First-principles data

Cu2NiAg (F-43m, no. 216), at 10 GPa by r²SCAN => mean density of states in a window of roughly ±0.2 eV centred on EF 0.401 states/eV per atom, average band velocity magnitude at EF 6.366 10⁵ m/s
ordered Sn0.125Si0.375Ge0.5 (P3m1, no. 156), (11-20) biaxial strain, ε = +1% by PBEsol+SOC => mean density of states in a window of roughly ±0.2 eV centred on EF 0.049 states/eV per atom
CdNiSe2 (R3m), -0.8% biaxial strain in the (0001) plane by GGA-PBE => mean density of states in a window of roughly ±0.2 eV centred on EF 0.836 states/eV per atom, average band velocity magnitude at EF 3.141 10⁵ m/s, spin polarisation of the electronic states near the Fermi level -29.67 %, highest spin magnetic moment among all atomic sites 0.634 Bohr magnetons, strain energy 0.983 meV atom⁻¹, direction-averaged in-plane stress σip (positive for tension) -0.571 GPa
Ge2PbC3 (P3m1) by TPSS => mean density of states in a window of roughly ±0.2 eV centred on EF 0.167 states/eV per atom
LuI2 (Fm-3m, no. 225) by WC => mean density of states in a window of roughly ±0.2 eV centred on EF 0.758 states/eV per atom, average band velocity magnitude at EF 4.408 10⁵ m/s
WSiC2 (P3m1, no. 156), -0.5% uniaxial deformation along [11-20] by LDA => mean density of states in a window of roughly ±0.2 eV centred on EF 0.327 states/eV per atom
ordered NbAs0.25P0.75 (C2, no. 5), (001) biaxial strain, ε = +1.6% by GGA-PBEsol (remark: doubtful) => mean density of states in a window of roughly ±0.2 eV centred on EF 0.127 states/eV per atom
bcc Hf by PW91+SOC => mean density of states in a window of roughly ±0.2 eV centred on EF 1.798 states/eV per atom, average band velocity magnitude at EF 3.871 10⁵ m/s
Ta5WN3 (Cm, no. 8) by GGA-PBE => mean density of states in a window of roughly ±0.2 eV centred on EF 0.462 states/eV per atom
CoPtB (Ima2, no. 46) by GGA-PBEsol => mean density of states in a window of roughly ±0.2 eV centred on EF 0.892 states/eV per atom
AuO2F6 (P-1) by r2SCAN+rVV10 (remark: doubtful: the average over energy may be far from the value at the Fermi level itself, and can even change the other way) => mean density of states in a window of roughly ±0.2 eV centred on EF 0.712 states/eV per atom
WTi3Si3Ge (Pm, no. 6), (001) biaxial strain, ε = +1.2% by r2SCAN+rVV10 => mean density of states in a window of roughly ±0.2 eV centred on EF 0.498 states/eV per atom
TiTa3NbC5 (R3m), -3% uniaxial strain along [0001] by RPBE => mean density of states in a window of roughly ±0.2 eV centred on EF 0.279 states/eV per atom
B2 TiPt by GGA-PBEsol => mean density of states in a window of roughly ±0.2 eV centred on EF 1.378 states/eV per atom
ordered In0.75Ga0.25Se (Cmmm, no. 65) by rev-vdW-DF2 => mean density of states in a window of roughly ±0.2 eV centred on EF 0.374 states/eV per atom
HfMoN2 (P4/mmm, no. 123), lattice parameters set to HfZrN2 values by GGA-PBE => mean density of states in a window of roughly ±0.2 eV centred on EF 0.744 states/eV per atom, average band velocity magnitude at EF 4.276 10⁵ m/s
NbTi3Si4 (Pmmm, no. 47) by revTPSS => mean density of states in a window of roughly ±0.2 eV centred on EF 0.575 states/eV per atom
TaSi2C3 (P3m1, no. 156), (0001) biaxial strain, ε = -0.5% by GGA-PBEsol => mean density of states in a window of roughly ±0.2 eV centred on EF 0.410 states/eV per atom, strain energy 0.970 meV atom⁻¹, direction-averaged in-plane stress σip (positive for tension) -2.509 GPa
PtPdSi2 (Pmc21, no. 26) by MS2 => mean density of states in a window of roughly ±0.2 eV centred on EF 0.246 states/eV per atom
Ti6InAlC2 (P4/mmm, no. 123), applied [001]–[100] shear of +4.5% by r²SCAN => mean density of states in a window of roughly ±0.2 eV centred on EF 0.620 states/eV per atom, strain energy 8.610 meV atom⁻¹, τ 4.127 GPa
RuVO4 (Cmmm, no. 65), (001) biaxial strain, ε = +3% by GGA-PBEsol => mean density of states in a window of roughly ±0.2 eV centred on EF 0.513 states/eV per atom, strain energy 25.70 meV atom⁻¹, direction-averaged in-plane stress σip (positive for tension) 13.88 GPa
Al2PBr (P4/mmm, no. 123) by GGA-PBEsol => mean density of states in a window of roughly ±0.2 eV centred on EF 0.361 states/eV per atom, average band velocity magnitude at EF 9.136 10⁵ m/s
LiNbSO (Pmm2, no. 25), -2.4% uniaxial deformation along [100] by GGA-PBE => mean density of states in a window of roughly ±0.2 eV centred on EF 0.295 states/eV per atom, average band velocity magnitude at EF 2.737 10⁵ m/s, strain energy 3.891 meV atom⁻¹, stress along the uniaxial loading direction (positive for tension) -3.319 GPa
MnP-type PdGe (Pnma) by TPSS => mean density of states in a window of roughly ±0.2 eV centred on EF 0.287 states/eV per atom
TaNbP2 (P-6m2) by PBEsol+SOC => mean density of states in a window of roughly ±0.2 eV centred on EF 0.175 states/eV per atom, average band velocity magnitude at EF 3.326 10⁵ m/s
TaOTe (Pmn21, no. 31) by GGA-PBE => mean density of states in a window of roughly ±0.2 eV centred on EF 0.607 states/eV per atom
Li4SnSiP4 (Amm2, no. 38) by GGA-PBEsol => mean density of states in a window of roughly ±0.2 eV centred on EF 0.222 states/eV per atom
B2 AuZn, (001) biaxial strain, ε = -1% by GGA-PBEsol => mean density of states in a window of roughly ±0.2 eV centred on EF 0.237 states/eV per atom, average band velocity magnitude at EF 14.55 10⁵ m/s, direction-averaged in-plane stress σip (positive for tension) 0.218 GPa
Au6BSi2 (P-62m) by GGA-PBEsol => mean density of states in a window of roughly ±0.2 eV centred on EF 0.280 states/eV per atom
B2 MnPt (Pm-3m) by GGA-PBE (remark: not the ground state) => mean density of states in a window of roughly ±0.2 eV centred on EF 0.526 states/eV per atom, average band velocity magnitude at EF 6.559 10⁵ m/s, spin polarisation of the electronic states near the Fermi level -36.33 %, highest spin magnetic moment among all atomic sites 4.261 Bohr magnetons [measured: MnPt (ordered): ordered moment = 4.3 μB (for Mn, neutron diffraction)]
half-Heusler ErNiSb (F-43m, no. 216), (001) biaxial strain, ε = -0.75% by r²SCAN (remark: doubtful) => mean density of states in a window of roughly ±0.2 eV centred on EF 1.770 states/eV per atom
Pt3NiSi4 (Pm, no. 6) by AM05 => mean density of states in a window of roughly ±0.2 eV centred on EF 0.279 states/eV per atom